Computed values

Compound & Symmetry & Case & Method & Formation energy [eV] \\
\hline
YScTa$_{2}$Ga$_{4}$As$_{4}$ & C222, no. 21 & neutral As monovacancy ($\mathrm{V_{As}}$) (14-fold site), 24 atoms per supercell, pure elements as reference & PET-MAD-S 1.6 (machine-learned potential) & 1.69 \\